Simulation summary

crystal  space group  system  theory  remark  result  lab value
Zr2ScMgC  P4/mmm  nitrogen incorporated on the carbon sublattice, sublattice concentration 1/6  DFT-PBEsol  -  substitution energy E_sub -2.44 eV  -
Ca3Sr3As4P2  P-62m  neutral antisite arsenic on the phosphorus sublattice, 36-atom simulation cell, with respect to the elemental phases  hybrid DFT (HSE06)  doubtful: it includes the strain energy of another functional's geometry  defect formation enthalpy ΔHf -0.12 eV  -
InTi5  P-62m  (10-10)-oriented surface, 13.1 Å thin film  hybrid DFT (HSE06)  -  computed band gap Eg 0.00 eV  -
GaPt3Fe  C2/c  (1 0 0)-oriented surface, 8.7 Å thin film  HISS  -  work function Φ 5.03 eV  -
Ni3CdCs4F12  R-3m  -  PBEsol+DMFT  -  largest local d moment surviving at long times in the paramagnet 1.933 Bohr magnetons; max. instantaneous d moment 1.950 Bohr magnetons  -
thortveitite (Sc2Si2O7)  -  lead incorporated on the scandium sublattice, dopant: Pb, 16.7%  hybrid DFT (HSE06)  -  computed maximum gap around the Fermi energy 3.711 eV; computed energy separation between the highest filled and lowest empty states 1.222 eV; net spin magnetic moment per cell 1 Bohr magnetons; maximum local spin moment 0.309 Bohr magnetons  -
Cu3Pd4Pt  Pmma  neutral vacancy on the copper sublattice (site 1 of 3), 32-atom supercell  hybrid DFT (HSE06)  -  electronic DOS in a window of about ±0.4 eV centered on the Fermi energy 0.506 states/eV per atom  -
SrSeO3  Pnma  iron incorporated on the selenium sublattice, sublattice concentration 1/8  DFT-PBEsol  doubtful  computed maximum gap around the Fermi energy 0.835 eV  -
YHOS  P2_1/m  magnesium incorporated on the yttrium sublattice, sublattice concentration 1/8  GAM  -  computed maximum gap around the Fermi energy 2.797 eV; computed energy separation between the highest filled and lowest empty states 0.000 eV  -
AlGa5PSb5  P1  tin incorporated on the antimony sublattice (site 5 of 5), sublattice concentration 1/10  DFT (r2SCAN)  -  substitution energy E_sub 1.05 eV  -
LaScNi4  F-43m  neutral Ni vacancy, 24-atom cell, from the pure elements  PET-OMat-S (machine-learned potential)  -  defect formation enthalpy ΔHf 1.58 eV  -
VMnRuZn  F-43m  (110) surface, 8.3 Å film  PBEsol+DMFT  -  computed band gap Eg 0.00 eV  -
In4RbKCs2O4  P1  -  hybrid DFT (HSE06)  -  ρ 4.721 g/cm^3; mean nearest-neighbor separation 2.451 Å; lattice parameter along the a axis 7.184 Å; lattice constant b 7.268 Å; unit-cell edge length c 7.503 Å; mean nearest-neighbour (NN) distance of rubidium for a coordination number of 3 3.042 Å  -
GeSi5  P2  indium incorporated on the germanium sublattice, sublattice concentration 1/8  DFT (r2SCAN)  -  lattice parameter along the a axis 5.490 Å; lattice constant b 5.502 Å; unit-cell edge length c 8.685 Å; mean distance between the dopant and its 4 nearest neighbours 2.530 Å; relative change in volume per atom 0.981 %  -
AlAg  P2_1/m  -  r²SCAN+rVV10  -  electronic DOS in a window of about ±0.4 eV centered on the Fermi energy 0.219 states/eV per atom  -
VTi2Si6  C222  (0 0 1)-oriented surface, 19.4 Å thin film  hybrid DFT (HSE06)  -  electronic DOS in a window of about ±0.2 eV centered on the Fermi energy 0.338 states/eV per atom  -
InTi2N  R-3m  (11-20)-oriented surface, 9.2 Å thin film  DFT (r2SCAN)  -  electronic DOS in a window of about ±0.2 eV centered on the Fermi energy 0.533 states/eV per atom  -
AlCo5MoNb  Amm2  -  DFT (LDA)  -  computed band gap Eg 0.00 eV  -
LaNaSe2  R-3m  -  hybrid DFT (HSE06)  -  lattice parameter along the a axis 4.364 Å; unit-cell edge length c 20.84 Å; ρ 4.637 g/cm^3; mean nearest-neighbor separation 3.037 Å; closest atom–atom distance 3.013 Å  a = 4.348, c = 20.79 Å (α-NaFeO2 type, hexagonal axes)
Al3CuTi4  P3m1  indium incorporated on the aluminum sublattice (next to 9 Al and 3 Cu), sublattice concentration 1/12  DFT (r2SCAN)  -  lattice parameter along the a axis 2.897 Å; unit-cell edge length c 17.99 Å; mean distance between the dopant and its 12 nearest neighbours 2.859 Å; relative change in volume per atom 1.755 %  -
RaPo3  P4/mbm  (100) surface, 8.2 Å film  DFT (r2SCAN)  -  ionization potential (IP) 5.07 eV  -
VAg2AsO6  P-1  lead incorporated on the silver sublattice (3-fold site), sublattice concentration 1/8  hybrid DFT (HSE06)  -  computed maximum gap around the Fermi energy 1.402 eV; computed energy separation between the highest filled and lowest empty states 0.844 eV; net spin magnetic moment per cell 1 Bohr magnetons; maximum local spin moment 0.692 Bohr magnetons  -
Ga2CuInO4  P-1  bromine incorporated on the oxygen sublattice (site 2 of 4), sublattice concentration 1/16  hybrid DFT (HSE06)  -  substitution energy E_sub 1.90 eV  -
Mn3Ge  P6_3/mmc  -  DFT-PBEsol  -  atomic volume 11.5 Å³/atom  -
In6Ga2Te6SeS  P1  -  DFT (r2SCAN)  -  electronic DOS in a window of about ±0.4 eV centered on the Fermi energy 0.375 states/eV per atom  -
InTi3N  C2/m  (0 1 0)-oriented surface, 6.2 Å thin film  vdW-DF-cx  -  work function Φ 3.43 eV  -
In2Ag9Sr3  C2/m  -  DFT (LDA)  -  electronic DOS in a window of about ±0.4 eV centered on the Fermi energy 0.427 states/eV per atom  -
InMg2N  P6_3/mmc  -  DFT (r2SCAN)  -  atomic volume 17.0 Å³/atom  -
Mo2WTaS8  Pm  neutral vacancy on the molybdenum sublattice (site 1 of 2), 24-atom simulation cell, with respect to the elemental phases  vdW-DF-cx  doubtful: it includes the strain energy of another functional's geometry  defect formation enthalpy ΔHf 6.36 eV  -
Pt6IrFe  I4/mmm  -  PET-OMat-S (machine-learned potential)  -  second-order elastic constant C44 91.10 GPa; VRH Poisson's ratio 0.292; polycrystalline longitudinal elastic wave velocity vl 3.772 km s⁻¹; shear sound speed (polycrystalline) 2.045 km s⁻¹; Debye temperature (elastic) 275.0 K  -
Ni5Si  -  (010) film, about 11 Å thick, with Co for the outermost Ni  DFT-PBEsol  -  mean nearest-neighbor separation 2.379 Å; thickness between the outermost atoms 9.585 Å; shortest interatomic distance between a substituted site and the remainder of the film 2.336 Å  -
NbHf2TiC4  R3m  (11-20)-oriented surface, 8.0 Å thin film  DFT-PBEsol  -  work function Φ 3.74 eV  -